Computed values

Within PBEsol ΔSCF on r2SCAN+rVV10 geometries, a surface Al atom (bonded to 6 Al, and to 2 Co of the adsorbate; 0.7 Å above the adsorbate-free surface's top heavy atom) beside the adsorbed product of the step CCTBA → CO* + C11H10Co2O5* (CCTBA dissociates at its Co-C bond) on bare Al(111) (coverage 0.91 per nm²) (remark: its lab check passed, but had no case like this; the product may have lower forms) is found to have an Al 2p3/2 core-level binding energy (CLBE, Fermi-level reference, aligned to one measured peak) of 73.00 eV and an Al 2p3/2 CLS relative to the substrate component of 0.35 eV. a substitutional B at the Ge dangling-bond position (2 Ge + 1 O back bonds) near HfO₂/Ge(001) (0.3 Å into the germanium from its lower (001) interface with HfO₂ (interface 2)) was studied in TASK (remark: one site in one model; one charge is only metastable; the same calculation in HSE06 missed its lab check), where its Et − Ev (0/-1), Ge equals 2.37 eV, its Et − Ev (0/-2), Ge equals 1.66 eV and its Et − Ev (-1/-2), Ge equals 0.95 eV. an extra Zr atom in amorphous Si3N4 (mean over cells' lowest sites) was studied in PBEsol on r2SCAN geometries (remark: not checked against measurements; a learned potential made the glass; the guest binds to a flaw of the glass in some cells; this method may prefer other sites), where its (4+/2+) thermodynamic transition level above the valence band edge equals 0.33 eV. Within rev-vdW-DF2, CH₃CH₂I(a) → C₂H₅(a) + I(a) on Rh(111) precovered with 1.3 hexafluoroacetylacetonato ligands/nm² (1.57 nm² cell, hfac: hexafluoroacetylacetonate) (remark: further bonds break past the saddle) is found to have a TS C···I distance (bond cleavage) of 2.83 Å, a magnitude of the imaginary frequency at the transition state in the rigid-slab approximation of 87 cm⁻¹, a Bader charge on the adsorbate in the transition state (net) of 0.29 e and a zero-point energy correction to the forward activation energy of -0.11 eV. Within harmonic transition-state theory on r2SCAN+rVV10//rev-vdW-DF2, the elementary step WOF₄* → WOF₃* + F* on the Si termination of tetragonal WSi₂(112) at 6.4 nm⁻² Cl precoverage (in-plane cell area 1.24 nm²) (remark: the same calculation in rev-vdW-DF2 missed its lab check on clean surfaces' barriers; the layer has a lower arrangement that the search missed; the surface itself rearranges; may include a further rebuilding of the surface; may be too fast, as any rise to the separated fragments isn't counted) is found to have a log10 of the probability of reaction per impinging gas molecule at 300 °C, provided the layer does not block it of -6.2. Within HSE06 ΔSCF on r2SCAN+rVV10 geometries, a Si atom (in Cl5Si2; bonded to 3 Cl and Si) of reacted Si2Cl6 (split into Cl5Si2 (on Ge) and Cl (on Ge)) on bare Ge(100) slab with p(2×2) dimer buckling (surface concentration Γ = 0.78 nm⁻²) (remark: not checked against measurements; other products may be lower) is found to have a Si 2p3/2 binding energy minus that of Si bonded to 3 Cl and Si in gaseous Si₂Cl₆ of -1.62 eV. The point defect Li_Mg in rock-salt MgO (charge +1, spin 1, about Cs symmetry, nucleus: Li with 6 O at 1.96 to 2.31 Å, part of the defect, 2.31 Å from the atom with the most spin) was studied in PBEsol on HSE06 geometries (remark: HSE06, which gave the structure, may spread the hole too far), where its isotropic HFCC of ⁷Li equals -1.66 MHz, its anisotropic ⁷Li hyperfine constant b (A∥ = a + 2b) equals 0.29 MHz, its ⁷Li quadrupole coupling constant (QCC) equals -0.05 MHz and its net spin within the atom's Voronoi cell equals 0.000 electrons. An O atom (bonded to 2 In and 2 Ga; 3.69 Å from the defect) at interstitial H (charge -1; as H on metal; nearest metals In at 1.8 Å, In at 1.9 Å, Ga at 2.9 Å, Ga at 3.0 Å and Ga at 3.1 Å) in amorphous multicomponent oxide with In, Ga and Zn cations in a mole ratio of 3:2:1 was studied in HSE06 on r2SCAN geometries (remark: such values missed their lab check; a learned potential made the glass; usually not the lowest form at this charge; includes a lasting rearrangement of the glass), where its ¹⁷O quadrupolar coupling constant C_Q equals -2.91 MHz. Within HSE06 hybrid DFT, a Ga atom (bonded to 4 O at 1.80 to 1.88 Å; bonded to the added O; 2.9 Å into the amorphous InGaZnO4 from the interface) at interstitial O (charge 0; 1.7 Å into the amorphous InGaZnO4 from the interface) in a stack of amorphous SiO₂/amorphous InGaZnO₄ heterostructure (remark: one small model of the interface) is found to have a ground-state intrinsic atomic orbital (IAO) charge on the gallium atom of 1.06 e. The reaction H2S → SH* + H* (dissociative adsorption) on bare InP(110) (1.47 nm² cell) was studied in RPBE//r2SCAN+rVV10 (remark: r2SCAN+rVV10 missed its lab check on barriers), where its activation barrier relative to the adsorbed state equals 0.79 eV, its transition-state energy relative to the separated reactants equals 0.46 eV and its Ea,rev equals 1.07 eV. An O atom (bonded to 4 In at 2.10 to 2.34 Å) in non-crystalline In-Zn oxide of metal composition In:Zn = 5:1 (undefected host, quenched structure no. 6) was studied in r2SCAN meta-GGA (remark: such values missed their lab check; a learned potential made the glass), where its ¹⁷O quadrupolar coupling constant C_Q equals -2.13 MHz and its quadrupolar asymmetry parameter ηQ equals 0.76. Within DD-PBE0 on HSE06 geometries, the (Y_Al + O_N) complex in wurtzite AlN (P6₃mc) (charge state 0, total spin 1/2, approximate point group C1) (remark: this charge is never the stable one) is found to have a total net spin on aluminum atoms of 0.43 electrons, a total net spin on nitrogen atoms of 0.27 electrons, a total net spin on oxygen atoms of 0.08 electrons and a total net spin on yttrium atoms of 0.23 electrons. TaI₅ on C₂H₅-covered, Al-terminated Al₃Ta(110) (C₂H₅ coverage 5.0 nm⁻²) (in-plane cell area 1.4 nm²) was studied in optB88-vdW//rev-vdW-DF2 (remark: the same calculation in rev-vdW-DF2 missed its lab check on clean surfaces; an adsorbed state may be short-lived; it binds differently on the clean surface), where its ΔΔE_ads vs. clean surface (positive = weaker binding) equals 1.77 eV. Ru segregant at the N-terminated Ir(111)/TiN(111) coincidence interface (1.02 nm² of interface per solute atom, surface cell ratio 16:13, relative rotation 13.9°, residual TiN strain 0.8% / 0.8%) was studied in r2SCAN meta-GGA (remark: not checked against measurements; an idealized interface, with no sites tried inside the TiN), where its ΔE_seg for the most stable segregation site, bulk Ir substitutional reference (negative = attractive) equals -0.08 eV. The point defect Ge_Al in AlInP₂ (P-4m2) was studied in DD-RSH-CAM (remark: this method missed its lab check), where its highest thermodynamically stable charge state equals 1 e and its q_min (lowest stable charge state) equals -1 e. Within r2SCAN meta-GGA, a Ga atom (bonded to 5 O; 3.54 Å from the defect) at interstitial H (charge -1; as a hydroxyl; nearest metals Ga at 2.4 Å, Ga at 2.7 Å, In at 2.7 Å, Ga at 2.8 Å and In at 3.2 Å) in non-crystalline In-Ga oxide of metal composition In:Ga = 1:5 (remark: not checked against measurements; a learned potential made the glass; it may ionize in a larger cell; metals trap two of the electrons, and in HSE06 such forms are almost never as stable as charge +1; without the cell's charged background, about 0.2 eV higher per unit of positive charge; with the core hole its sign may differ) is found to have an initial-state Ga 1s core-level shift (CLS) from the mean Ga binding energy in the defect-free film of 0.13 eV and a defect-induced initial-state shift in the Ga 1s binding energy of the same atom of 0.02 eV. Within harmonic transition-state theory on optB88-vdW//rev-vdW-DF2, SiH₂I₂* dissociation to SiHI₂* and H* on the Co/Si-terminated CoSi(100) surface at a preadsorbed Co coverage of 20.5 nm⁻² (in-plane cell area 1.17 nm²) (remark: the same calculation in rev-vdW-DF2 missed its lab check on clean surfaces' barriers; the saddle is mainly another motion than the bond's breaking; further bonds break past the saddle) is found to have a common logarithm of the reaction probability per molecule striking the surface from the gas at 300 °C of 0.0. The (O_C + Mg_C) complex in C (Fd-3m) (q = +1, S = 3/2, approximate Cs symmetry) was studied in r2SCAN on HSE06 geometries (remark: such values missed their lab check; the ground state is unsure; not corrected for spin contamination; D's sign means little), where its spin-spin contribution to the zero-field splitting D equals -782 MHz and its spin-spin ZFS parameter abs(ESS) equals 222 MHz. A Ga atom (bonded to 4 O; 3.37 Å from the defect) at interstitial H (charge +1; as a hydroxyl; nearest metals Ga at 2.3 Å, Ga at 2.4 Å, Ga at 2.5 Å, Ga at 2.6 Å and Ga at 3.4 Å) in non-crystalline Ga-Zn oxide of metal composition Ga:Zn = 5:1 was studied in HSE06 on r2SCAN geometries (remark: such values missed their lab check; a learned potential made the glass; includes a lasting rearrangement of the glass), where its NQCC C_Q for Ga-71 equals 20.6 MHz. The etch step *GaF + HF(g) → *GaF-F + H (on 1 P) (HF splitting its H-F bond; once the site has reacted with 1 HF) on clean (110) surface of GaP (surface area of 1.25 nm² per cell) was studied in HSE06-D3(BJ)//r2SCAN+rVV10 (remark: not checked against measurements), where its activation barrier relative to the adsorbed state equals 1.53 eV and its transition-state energy relative to the separated reactants equals 0.58 eV. the aqueous cleavage of the Si-Si bond of Si(OSiH3)2(SiH3)-SiH3 (a cluster model of silicon under its native oxide) by F⁻ (3 extra explicit H2O, [etchant] = 1 M, associative pathway) was studied in ωB97M-V/SMD//B3LYP-D4 (remark: this method missed its lab check), where its E_elec of the Si–O bond-forming transition state TS3 relative to the sum of the isolated reactant energies equals -20.9 kJ/mol, its INT3 ΔEel vs. isolated reactants (bond broken, new group bound to the centre) equals -23.2 kJ/mol and its electronic energy of TS4 (H transfer) relative to the separated reactants equals -16.7 kJ/mol. The (Si_Hf + N_O) complex in hafnon (HfO₄Si) (charge -2, spin 1/2, about C1 symmetry, nucleus: O with 1 Si at 1.59 Å and 1 Hf at 2.07 Å, 2.81 Å from the atom with the most spin) was studied in PBEsol on HSE06 geometries, where its a_iso(¹⁷O) equals -50.3 MHz, its electron–nuclear dipolar coupling constant T for ¹⁷O (A∥ = A_iso + 2T) equals -4.06 MHz, its eQV_zz/h at the ¹⁷O nucleus equals -2.50 MHz and its net spin within the atom's Voronoi cell equals 0.049 electrons. Within RPBE, P interstitial migration in Co (Fm-3m) (ferromagnetic, highest saddle for three-dimensional migration, coordination number 6 of P by Co, host Co off the lattice sites) (remark: rough, from a coarse k-mesh) is found to have a relaxation volume of 16.4 Å3. Within r2SCAN+rVV10//rev-vdW-DF2, atomic H adsorbed on Si-terminated tetragonal MoSi2(112) precovered with 4.8 H per nm² (1.65 nm² cell) (remark: the same calculation in rev-vdW-DF2 missed its lab check on clean surfaces; the clean surface's cell may differ in width) is found to have a ΔΔE_ads vs. clean surface (positive = weaker binding) of 0.27 eV. bis(cyclopentadienyl)magnesium adsorbed on a bare Mo(110) slab (0.89 intact molecules per nm²) was studied in rev-vdW-DF2 (remark: the same calculation in r2SCAN+rVV10 missed its lab check; partly dissociated, with a bond stretched by over 18%), where its adsorption energy, defined as E(adsorbate/surface) − E(surface) − E(free adsorbate) equals -3.18 eV. The ligand transfer F* + Hhfac → hfac* + HF, which hands hfac to a top Sn atom (originally bonded to 6 F) on SnF₄(001) slab (surface area of 1.65 nm² per cell) was studied in HSE06-D3(BJ)//r2SCAN+rVV10 (remark: not checked against measurements), where its energy of the most strongly bound state found relative to the separated reactants equals -0.42 eV and its reaction energy from the most strongly bound state found to the separated products equals 0.59 eV. The (Cuᵢ + S_O) complex in monoclinic HfO₂ (defect charge +1, O site with CN = 3, host d(O–Hf) = 2.04–2.14 Å) was studied in r2SCAN meta-GGA, where its atoms-in-molecules (AIM) charge of one hafnium atom 2.3 Å from the defect's center equals 2.53 e, its atoms-in-molecules (AIM) charge of one hafnium atom 2.4 Å from the defect's center equals 2.53 e, its atoms-in-molecules (AIM) charge of one oxygen atom 2.4 Å from the defect's center equals -1.29 e, its atoms-in-molecules (AIM) charge of one hafnium atom 2.5 Å from the defect's center equals 2.59 e, its atoms-in-molecules (AIM) charge of one oxygen atom 2.6 Å from the defect's center equals -1.30 e and its average Bader charge of 2 O atoms 2.7 Å from the defect center equals -1.35 e. An In atom (bonded to 6 O; 3.36 Å from the defect) at an O vacancy holding one H (charge -1; as H on metal; the missing O was bonded to 2 In and 1 Ga; nearest metals In at 2.0 Å, In at 2.1 Å, Ga at 2.1 Å, Zn at 2.7 Å and Zn at 3.2 Å) in amorphous multicomponent oxide with In, Ga and Zn cations in a mole ratio of 2:1:1 was studied in LAK on r2SCAN geometries (remark: such values missed their lab check, which had only other elements; a learned potential made the glass; it may ionize in a larger cell; metals trap two of the electrons, and in HSE06 such forms are almost never as stable as charge +1), where its C_Q (e²qQ/h) of ¹¹⁵In equals -258 MHz. Within r2SCAN+rVV10, the etch step (*O)3Si(OCH3) + HCl(g) → (*O)2SiCl(OCH3) + *OH (HCl breaking the Si-O back bond) on OCH₃-terminated α-cristobalite SiO₂(101) at 4.9 OCH₃ nm⁻² (simulation cell of 1.63 nm²) is found to have a d(Si–Cl) of the new bond in the product of 2.09 Å and a d(O–H) of the new bond in the product of 0.96 Å. the short-circuited RuO₂(100)/Pca2_1-Hf₀.₅Zr₀.₅O₂(001)/RuO₂(100) heterostructure with each electrode terminated by its O plane (8 cation planes thick, ordered alloy, rutile RuO2 strained to fit the film, abrupt single-domain model, polarization counted from cubic fluorite, with 1/2 O added for each outermost cation at its top interface, at the bottom electrode) was studied in PBEsol on r2SCAN+rVV10 geometries (remark: the same calculation in r2SCAN+rVV10 missed its lab check; sensitive to spin; includes any change in the interface's bonding), where its change in electron Schottky barrier height on polarization reversal (P away from minus toward the electrode) equals 1.26 eV. Within r2SCAN on r2SCAN+rVV10 geometries, a surface Ru atom (bonded to 3 H and 9 Ru, and to Al of the adsorbate; 0.1 Å above the adsorbate-free surface's top heavy atom; one of 2 alike) beside intact adsorbed AlHMe2 on H_fcc/Ru(0001) at θ_H = 1 (surface concentration Γ = 0.99 nm⁻²) (remark: a bond of the surface opens) is found to have a ground-state partial charge on Ru from Bader analysis of -0.09 e, a Bader charge on core-ionised Ru, counting the hole's positive charge of -0.37 e and a range (max − min) of Ru 3d5/2 shifts over like atoms in the initial-state approximation of 0.21 eV. the saddle point for the gas-phase WBr₃I₂ + HI → WBr₂I₃ + HBr protonolysis reaction (reaction path with spin multiplicity 2) was studied in ωB97X-D3(BJ), where its r(W–Br) for the bond being broken equals 2.66 Å, its Mayer bond order (MBO) of the W–Br bond being broken equals 0.65, its r(H–I) for the bond being broken equals 1.83 Å, its Mayer bond order (MBO) of the H–I bond being broken equals 0.54, its d(W–I) of the forming bond equals 2.85 Å and its Mayer bond order of the forming W-I bond equals 0.65.